methyl-functionalized amorphous SiO2 (model of SiOCH) with 2.8 Si-CH3/nm² and 1.4 OH/nm², reaction O-H* + Ru(dmbd)(CO)3 → O-Ru(CO)3(dmbd·H)* (Ru(dmbd)(CO)3 = tricarbonyl(2,3-dimethylbutadiene)ruthenium) at a full inhibitor layer of bis(dimethylamino)dimethylsilane (bound by SiMe2(NMe2)2 + H* → SiC4H12N* + C2H7N; 0.7 per nm²), 1.45 nm² cell, gas at 10 Pa by transition-state theory on optB88-vdW//r2SCAN+rVV10 (remark: not checked against measurements; one patch of a glass that a learned potential made; the slab may have a lower form; with estimated vibrations) -> base-10 logarithm of the unimolecular rate constant from the adsorbed state in s⁻¹ at 250 °C -18.3
amorphous Si3N4 with surface densities of 4.3 NH2 and 4.3 NH per nm², reaction N-H* + HfCl4 → N-HfCl3* + HCl at a full inhibitor layer of 1,2-ethanedithiol (bound by ethanedithiol + NH2* → C2H5S2* + NH3; 3.4 per nm²), less one molecule per cell,, 1.16 nm² cell, gas at 10 Pa by transition-state theory on optB88-vdW//r2SCAN+rVV10 (remark: not checked against measurements; a lower path may exist; an unconfirmed saddle; its edge-sharing tetrahedra may be unusually reactive; one patch of a glass that a learned potential made; the reference layer relaxed to a lower form; the slab has a lower form; with estimated vibrations) -> base-10 logarithm of the unimolecular rate constant from the adsorbed state in s⁻¹ at 250 °C -2.2